Formula, Space group, Theory, Result, lab value
In3AsS3, Amm2, hybrid DFT (HSE06), calculated direct gap Eg^dir 1.51 eV, -
HgGaF4, P21/c, hybrid DFT (HSE06), calculated direct gap Eg^dir 4.36 eV; calculated SOC-corrected band gap 4.17 eV, -
RbSc5Te8, C2/m, hybrid DFT (HSE06), calculated direct gap Eg^dir 1.18 eV, -
Cd3Br2F4, R-3m, hybrid DFT (HSE06), calculated direct gap Eg^dir 3.33 eV, -
KNaTl2Te4, I422, hybrid DFT (HSE06), calculated direct gap Eg^dir 0.70 eV, -
BaS (barium sulphide), P63/mmc, hybrid DFT (HSE06), calculated direct gap Eg^dir 3.22 eV, "BaS (NaCl type, Fm-3m): smallest direct gap = 3.94 eV (single crystal, 2 K, direct gap at X point)"
KAgO, Cmme, hybrid DFT (HSE06), calculated direct gap Eg^dir 2.70 eV, -
RhAsS, Pmn21, hybrid DFT (HSE06), calculated direct gap Eg^dir 1.78 eV, -
Cs2LaYS4, R-3m, hybrid DFT (HSE06), calculated direct gap Eg^dir 3.55 eV, -
NaIn2AlF6, Fm-3m, hybrid DFT (HSE06), calculated direct gap Eg^dir 4.08 eV, -
NaReN2, P63/mmc, hybrid DFT (HSE06), calculated direct gap Eg^dir 2.62 eV, -
Hg(IO3)2 (mercury(II) iodate), P21/c, r2SCAN+rVV10, calculated direct gap Eg^dir 2.58 eV, -
beta-digallium triselenide, -, hybrid DFT (HSE06), calculated direct gap Eg^dir 2.14 eV, "band gap = 1.98 eV (β, 300 K, electrical)"
high-temperature monoclinic bismuth(III) phosphate, -, hybrid DFT (HSE06), calculated direct gap Eg^dir 5.58 eV, -
AgAu2Br3, Cmme, vdW-DF-cx, calculated direct gap Eg^dir 1.28 eV, -
Ca2YAgSe4, Cmmm, hybrid DFT (HSE06), calculated direct gap Eg^dir 2.94 eV, -